Computed values

According to r²SCAN, C40 NbSi2 [P6222] (face: (0 0 1), rich: Si) has a surface formation energy of the most stable termination of the (001) facet at the upper limit of the silicon chemical potential of 2.04 J m-2. According to r²SCAN, α-ThSi2-type LaSi2 (face: (0 0 1), rich: Si) has a surface formation energy of the most stable termination of the (001) facet at the upper limit of the silicon chemical potential of 0.83 J m-2 and a (001) work function (most stable termination, Si-rich limit) of 3.75 eV. At the r²SCAN level, V2SiC [P63/mmc, No. 194] (face: (0 0 1), rich: Si) shows a surface formation energy of the most stable termination of the (001) facet at the upper limit of the silicon chemical potential of 2.88 J m-2. At the r²SCAN level, Nb3NiSi3 [C2/m] (face: (0 0 1), rich: Si) shows a surface formation energy of the most stable termination of the (001) facet at the upper limit of the silicon chemical potential of 1.90 J m-2 and a (001) work function (most stable termination, Si-rich limit) of 4.53 eV.